First-principles data

Crystal & Symmetry & System & Theory & Remark & Result \\
\hline
monoclinic NbO8Ti3 & C2/m & (001)-plane biaxial strain: +2.4% & DFT-r2SCAN & doubtful: the average over energy may be far from the value at the Fermi level itself, and can even change the other way & mean density of states in a window of roughly ±0.4 eV centred on EF 0.324 states/eV per atom; spin polarization around the Fermi energy 62.45 % \\
rhombohedral Br4Cs6O & R-3c & - & HSE06@PBE & - & calculated energy gap 3.16 eV \\